| Formula | Symmetry | Case | Method | Theoretical band gap [eV] |
|---|---|---|---|---|
| La4Al2O | I4/mmm | - | r2SCAN+D3(BJ)-ATM | 0.00 |
| monoclinic C2H12F6N6Ti | No. 12 | +1.2% biaxial strain in the (001) plane | evGW@r2SCAN | 8.92 |
| orthorhombic Ca4Pt4AlCd | No. 47 | - | MS-B86bl | 0.00 |
| PtCoGeSi | P4mm | on the lattice of PtTiGeSi | DFT (LDA) | 0.00 |